Calculated properties

1. c-boron nitride, complex of a boron vacancy and a substitutional silicon impurity at the boron site, charge +1, spin 3/2, about Cs symmetry, nucleus: B with 4 N at 1.53 to 1.58 Å, 1.53 Å from the atom with the most spin: hybrid DFT (HSE06) (remark: in a test radical the isotropic part was over 25% off the all-electron value) boron-11 hyperfine tensor eigenvalue closest to zero -4.21 MHz, principal ¹¹B hyperfine coupling constant with the second-largest absolute value -7.21 MHz, largest-magnitude principal value of the ¹¹B hyperfine tensor -7.99 MHz, core spin-polarisation contribution to the ¹¹B Fermi contact term 0.51 MHz